Calculated properties

formula & symmetry & functional & remark & result \\
\hline
CaMg2Bi2 & P-3m1 & HSE06+SOC & - & m$_e$* 0.25 m_0 \\
tetragonal Ga$_3$InLa$_2$Pt$_4$ & P$\bar{4}$m2 & DFT (r2SCAN) & - & electron occupation of the 4p subshell per gallium atom 2.1; Ga 4p-band center vs. E$_F$ (occupied states) -3.25 eV \\
tetragonal Au$_6$Cu & P4/mmm & DFT (r2SCAN) & - & average partial charge on copper by Bader partitioning 0.45 e; average partial charge on gold by Bader partitioning -0.07 e \\
orthorhombic MoScSi & Pnma & DFT (r2SCAN) & - & reflectance at 450 nm 52 %; reflectance at 550 nm 51 %; reflectance at 633 nm 54 %; reflectance at 650 nm 53 % \\
monoclinic C$_{12}$H$_{10}$Cl$_2$N$_6$S$_2$Zn & C2/c & r²SCAN+rVV10 & - & electric field gradient V$_{zz}$ at Zn 1.49 ×10²¹ V/m²; EFG asymmetry parameter η at the Zn site 0.70; magnitude of e²qQ/h at the Zn site 4.41 MHz; Zn NQR frequency ν$_{NQR}$ (highest line) 1.23 MHz; electric field gradient V$_{zz}$ at S 20.0 ×10²¹ V/m²; EFG asymmetry parameter η at the S site 0.04 \\
Sillén-type BaBiO2Br & Cmcm & DFT (r2SCAN) & - & electric field gradient V$_{zz}$ at Ba 3.90 ×10²¹ V/m²; EFG asymmetry parameter η at the Ba site 0.76; magnitude of e²qQ/h at the Ba site 22.3 MHz; Ba NQR frequency ν$_{NQR}$ (highest line) 12.2 MHz; electric field gradient V$_{zz}$ at Bi -37.5 ×10²¹ V/m²; EFG asymmetry parameter η at the Bi site 0.41 \\
hcp Pt & P6$_3$/mmc & DFT (r2SCAN) & - & imaginary part of the interband dielectric function at 0.5 eV 110; imaginary part of the interband dielectric function at 0.75 eV 66; imaginary part of the interband dielectric function at 1 eV 43; imaginary part of the interband dielectric function at 1.25 eV 31; imaginary part of the interband dielectric function at 1.5 eV 23; imaginary part of the interband dielectric function at 2 eV 15 \\
NiPt2 & I41/amd & DFT (r2SCAN) & - & DOS at the Fermi level (SOC included) 1.25 per eV per atom; binding energy per atom relative to free atoms (SOC included) 5.02 eV per atom \\
tetragonal AuNTi$_2$V & P4/mmm & DFT (r2SCAN) & - & bare conduction-electron plasma energy E$_p$ 2.72 eV; smallest principal value of unscreened ħω_p 2.61 eV; position of the lowest plasmon resonance 11.71 eV; α$_s$ (opaque sample) 46 %; daylight transmission at 10 nm thickness 17 %; hyperbolic bandwidth 0.00 eV \\
Li4SeO5 & C2/c & DFT (r2SCAN) & - & conduction-band effective mass at 18° from [10$\bar{1}$] 0.64 m_0; conduction-band effective mass normal to that direction 0.88 m_0 \\
cubic Al$_7$Zr & Fm$\bar{3}$m & DFT (r2SCAN) & - & volume-normalised absorption cross-section of a small spherical particle in water over 400–700 nm 11 μm²/μm³; volume-normalised absorption cross-section of a small spherical particle in water over 700–1350 nm 1.9 μm²/μm³ \\
Fe2ZnAl & P4/mmm & DFT (r2SCAN) & elastically unstable & crystal density 6.66 g/cm³ \\
Rb2FeBr4 & P-1 & hybrid DFT (HSE06) & - & calculated band gap E$_g$ 3.58 eV \\
monoclinic C$_4$ScTa$_2$Ti & P2/m & DFT (r2SCAN) & - & volume-normalised absorption cross-section of a small spherical particle in water over 400–700 nm 11 μm²/μm³; volume-normalised absorption cross-section of a small spherical particle in water over 700–1350 nm 10 μm²/μm³ \\
monoclinic NdO$_4$Sb & P2$_1$/c & DFT (r2SCAN) & - & ΔE(VB1–VB2) 0.00 eV \\
orthorhombic Cs$_2$MnSe$_4$Zr & Fddd & r²SCAN+rVV10 & - & electric field gradient V$_{zz}$ at Se 7.38 ×10²¹ V/m²; EFG asymmetry parameter η at the Se site 0.55 \\
rhombohedral C$_8$H$_{24}$As$_6$BiN$_2$RbS$_{12}$ & R$\bar{3}$ & r²SCAN shifted to the HSE06 gap+SOC & - & n(0) 2.34; high-frequency dielectric constant 5.45; refractive index at 589 nm 2.55; long-wavelength refractive-index anisotropy 0.293; birefringence at 589 nm 0.398; Abbe number (ν$_d$) 5.0 \\
Ce(IO3)4 & P42/n & r²SCAN+rVV10 shifted to the HSE06 gap & - & n(0) 2.13; high-frequency dielectric constant 4.53; refractive index at 589 nm 2.23; long-wavelength refractive-index anisotropy 0.099; birefringence at 589 nm 0.125; Abbe number (ν$_d$) 13 \\
orthorhombic AgBiCs$_2$ & Cmcm & r²SCAN shifted to the HSE06 gap+SOC & - & calculated blueshift of the absorption onset from the bandgap 0.38 eV; direct-transition absorption onset at α = 10 × 10⁴ cm⁻¹ 1.80 eV; α at 589 nm (direct transitions only) 26 per μm; ideal PCE at 0.5 μm absorber thickness (direct transitions only) 22.4 % \\
orthorhombic Cr$_2$MnNbO$_8$ & Cmmm & r²SCAN+U & - & electron occupation of the 3d subshell per manganese atom 4.8; barycentre of the filled part of the Mn 3d band referenced to the valence band edge E$_v$ -4.76 eV; electron occupation of the 3d subshell per chromium atom 4.0; barycentre of the filled part of the Cr 3d band referenced to the valence band edge E$_v$ -2.83 eV; electron occupation of the 4d subshell per niobium atom 2.4; barycentre of the filled part of the Nb 4d band referenced to the valence band edge E$_v$ -4.93 eV \\
monoclinic Cs$_2$Na$_2$PuS$_4$ & C2/m & r²SCAN+rVV10 & - & electric field gradient V$_{zz}$ at Cs -4.59 ×10²¹ V/m²; EFG asymmetry parameter η at the Cs site 0.57; magnitude of e²qQ/h at the Cs site 0.380 MHz; Cs NQR frequency ν$_{NQR}$ (highest line) 0.079 MHz; electric field gradient V$_{zz}$ at Na 0.54 ×10²¹ V/m²; EFG asymmetry parameter η at the Na site 0.06 \\
V6AlSb & Pm-3 & DFT (r2SCAN) & - & orbital-resolved DOS at E$_F$ for V 3d (eV⁻¹ per V atom) 1.23; orbital-resolved DOS at E$_F$ for Al 3p (eV⁻¹ per Al atom) 0.24; orbital-resolved DOS at E$_F$ for Sb 5s (eV⁻¹ per Sb atom) 0.015; orbital-resolved DOS at E$_F$ for Sb 5p (eV⁻¹ per Sb atom) 0.12 \\
triclinic C$_6$H$_{10}$Cu$_4$I$_4$N$_8$S$_2$ & P$\bar{1}$ & r²SCAN+rVV10 & - & C$_{11}$ 50.9 GPa; C$_{12}$ 10.0 GPa; C$_{13}$ 12.7 GPa; C$_{22}$ 18.3 GPa; C$_{23}$ 13.5 GPa; C$_{33}$ 26.2 GPa \\
orthorhombic Gd$_2$Se$_5$U & Pnma & DFT (r2SCAN) & - & magnetic moment per atom 0.00 Bohr magnetons per atom \\